Q: What does Slack's formula on r²SCAN+U+rVV10's elastic constants give for NbVCl<sub>6</sub> (P-31m, trigonal)?
A: The lattice thermal conductivity at 300 K from the Slack model is 1.1 W/m·K.